Calculated properties

r2SCAN run on Mg6HfO8 [Fm-3m], on the lattice of Mg6GeO8 finished: mean NN distance = 2.067 Å, average distance from the Hf site to its 6 nearest neighbors = 2.034 Å
LDA run on TaBrCl [P3m1] (remark: doubtful: the cells may be in different spin or electronic states, so their differences needn't come from the stated change) finished: heat of formation = -1.21 eV atom⁻¹